Calculated properties

Formula	Symmetry	Method	Remark	Pugh's ductility index (B/G)	Longitudinal speed of sound [km s⁻¹]	Shear sound velocity [km s⁻¹]	Debye-averaged speed of sound [km s⁻¹]	Debye temperature θD [K]	Minimum lattice thermal conductivity κ_min [W m-1 K-1]
stannite Cu2CdSnS4	I-42m	r2SCAN meta-GGA	-	2.81	4.72	2.32	2.60	280	0.68
BaPdPtAs2	I4/mmm	r2SCAN meta-GGA	metallic, and in good metals electrons carry most of the heat	2.30	4.01	2.10	2.35	253	0.60
Cu6FeSnS8	F-43m	r2SCAN meta-GGA	metallic, and in good metals electrons carry most of the heat	3.45	5.01	2.29	2.58	291	0.76
Gd1 Na1 Se2	R-3m	r2SCAN+rVV10	-	1.51	3.84	2.28	2.52	255	0.54